With WC, we obtain for Pd$_{3}$Pt$_{3}$Ge$_{8}$ [P2/m] a density of states within about 0.4 eV of the Fermi level of 0.358 states/eV per atom. Calculations on tetragonal AuIn3Sr4N4 [I4mm] (ε_biax = +1.5% in the (001) plane) with r²SCAN-L yield a density of states within about 0.4 eV of the Fermi level of 0.402 states/eV per atom.